InAl3As3Sb in P3m1 was studied in N12-SX, where its calculated smallest direct gap equals 1.186 eV.
In2Ga3P4Sb in #1 was studied in HISS, where its calculated largest Eg near the Fermi energy equals 0.725 eV and its calculated gap between the highest occupied and lowest unoccupied levels equals 0.725 eV.
Within DFT (PBEsol), the Hf(Zr)^{×} defect (15-fold site) in Hf3Zr7Ga3Sb3 (hafnium zirconium gallium antimonide) in #189 (32-atom cell) is found to have a density of states N(E) averaged over approximately EF ± 0.4 eV of 0.603 states/eV per atom.
The Va(Sb)^{×} defect (site 4 of 4) in Ga5AlAs2Sb4 in #8 (36-atom cell) was studied in HSE06 hybrid DFT, where its calculated gap between the highest occupied and lowest unoccupied levels equals 0.000 eV.
The (110) surface plane of TiAu2Cu intermetallic in #123 (4.2 Å film) was studied in LDA+SOC (remark: doubtful), where its magnetization M equals 0.24 Bohr magnetons per atom.
Within DFT (PBEsol), a neutral O vacancy (site 12 of 12) in VNb4O12 in P1 (34-atom cell) is found to have a total spin magnetic moment of the cell of 3.999 μB and a maximum site-projected spin moment of 1.201 μB.
A two-dimensional structure of Bi2Se2Te in #160 (1 layer) was studied in DFT-LDA (remark: doubtful), where its IP equals 5.46 eV.
A (010) slab of Mg2ZnSi (magnesium zinc silicide) (about 8 Å thick (on the ordered crystal's own axes), with Cd for the outermost Mg) was studied in BEEF-vdW, where its work function equals 4.63 eV.
The Si(Ge) defect (site 4 of 12) in SnGe3 (tin germanide) in #8 (1 in 36) was studied in PET-OMat-S (machine-learned potential), where its ΔE_sub equals 0.18 eV.
Within SG4, the (100) surface plane of RbLiWO4 (rubidium lithium tungsten oxide) in #82 (14.4 Å film) (remark: doubtful: it includes the strain energy of another functional's geometry) is found to have a specific surface energy of 0.24 J/m².
Within DFT (PBEsol), the (110) surface of LiMgN in F-43m (5.3 Å film) is found to have an EA of 3.23 eV.
Within r2SCAN meta-GGA, the (010) surface plane of MnTiVS4 (manganese titanium vanadium sulfide) in #8 (4.9 Å film) is found to have a maximum site-projected spin moment of 4.251 μB.
Within vdW-DF-C09, the Ir(Rh) defect in RhTe6I3 in #167 (1 in 4) (remark: doubtful: it includes the strain energy of another functional's geometry) is found to have a ΔE_sub of 0.61 eV.
TiGeTe6 in #12 was studied in rVV10 (remark: doubtful: the gap is so narrow that the bands may be inverted), where its electron band mass equals 0.13 m0.
The Va(P)^{×} defect (site 1 of 6) in In7P6Sb in #1 (28-atom cell, from the pure elements) was studied in DFT (PBEsol), where its E_f equals 2.51 eV.
Within r2SCAN meta-GGA, YLuH2O2S2 in Pm is found to have a transverse wave speed cT in a polycrystalline solid of 2.687 km/s and a Debye characteristic temperature from elastic data of 361.8 K.
The (11-20) surface of Rh3Co4 in R-3m (6.5 Å film) was studied in r2SCAN meta-GGA (remark: doubtful), where its near-EF spin polarization equals -64.60 %.
The (100) surface plane of W5Mo7 intermetallic in #12 (20.0 Å film) was studied in r2SCAN meta-GGA, where its specific surface energy equals 3.26 J/m².
Within OFR2, the Se(C) defect (5-fold site) in rhombohedral Al4C3 (1 in 27) (remark: doubtful: it includes the strain energy of another functional's geometry) is found to have a ΔE_sub of 2.87 eV.
Ge substituting for Si (4-fold site) in Y2Ni4AlSi3 in C222 (1 in 9) was studied in r²SCAN+SOC (remark: doubtful: it includes the strain energy of another functional's geometry), where its ΔE_sub equals 0.31 eV.
RbNaHgF6 (rubidium sodium mercury fluoride) in #149 was studied in r2SCAN meta-GGA, where its atomic volume equals 19.4 Å³/atom.
The As(S) defect (site 2 of 3) in NbW3S3Se5 in #6 (1 in 6) was studied in r²SCAN+rVV10, where its ΔE_sub equals 2.08 eV.
Within HSE06 hybrid DFT, the Pd(Ag) defect (next to 10 Ag and 2 Ni) in NiAg8 intermetallic in #139 (1 in 24) is found to have a ΔE_sub of -0.36 eV.
YPtSi2 in P21/m was studied in DFT (PBEsol), where its density of states N(E) averaged over approximately EF ± 0.4 eV equals 0.326 states/eV per atom.